Computed values

formula  system  functional  remark  q_Bader(attacked P) [e]  Bader charge on the O atom of the double bond [e]
B/P co-doped amorphous silica (3 B and 2 P per 14 Si, Si28B6P4O75 supercell)  reaction P=O + HCl → P(Cl)-OH of one molecule with one P=O bond, at one 1.45 Å bond picked for a low transition state, with the attacked P bonded to 4 O, and the double bond's O to 1 P, before the molecule comes  r2SCAN+rVV10  the glass is a bond-switching model  3.77  -1.46